Computed values

Ga$_3$Zr, film with its surfaces parallel to the (100) planes, thickness ≈ 10 Å, Al substituted for the outermost Ga
functional: DFT-LDA
density of electronic states g(E) within roughly 0.2 eV on either side of the Fermi level: 0.613 states/eV per atom

V$_2$CP MAX phase (space group P6$_3$/mmc, No. 194)
functional: GGA-PBEsol
density of electronic states g(E) within roughly 0.2 eV on either side of the Fermi level: 0.435 states/eV per atom

zincblende tantalum carbide
functional: r²SCAN
density of electronic states g(E) within roughly 0.2 eV on either side of the Fermi level: 0.314 states/eV per atom
average Fermi velocity: 7.703 10⁵ m/s

NbSSe (space group P6$_3$mc, No. 186), atomically thin sheet, 4-layer stack
functional: PW91
density of electronic states g(E) within roughly 0.2 eV on either side of the Fermi level: 0.905 states/eV per atom